Q: What does r2SCAN give for Ni7IrGeSi7 (space group No. 6)?
A: The ΔEf is -0.48 eV per atom.

Q: What does optB86b-vdW give for InAu3Ag (space group No. 15) (remark: doubtful: it includes the strain energy of another functional's geometry)?
A: The ΔEf is -0.10 eV per atom.

Q: What does PET-OMAD-S (machine-learned potential) give for RuTi2 (space group No. 63)?
A: The ΔEf is -0.52 eV per atom.

Task: estimate the r2SCAN result for CaSr2BN3 (space group No. 123).
Answer: ΔEf -1.15 eV per atom

Q: What does N12 give for In6La5Sr (space group No. 71) (remark: doubtful: it includes the strain energy of another functional's geometry)?
A: The ΔEf is -0.50 eV per atom.

Task: estimate the revTPSS result for ullmannite-type IrSbSe (space group P213) (remark: doubtful: it includes the strain energy of another functional's geometry).
Answer: ΔEf -0.44 eV per atom

Task: estimate the PET-OMAD-S (machine-learned potential) result for Cd3ZnPt4La3 (space group No. 8).
Answer: ΔEf -0.78 eV per atom

Q: What does PET-MAD-S 1.6 (machine-learned potential) give for BiSr3Ba3Sb2Cl3 (space group No. 8)?
A: The ΔEf is -1.84 eV per atom.